Calculated properties

When ScZr2Ru (P4mm, #99) is calculated with r²SCAN, the PDOS(E_F) of scandium 3d orbitals per eV per atom of Sc is 0.49, the PDOS(E_F) of zirconium 4d orbitals per eV per atom of Zr is 0.77 and the PDOS(E_F) of ruthenium 4d orbitals per eV per atom of Ru is 0.21.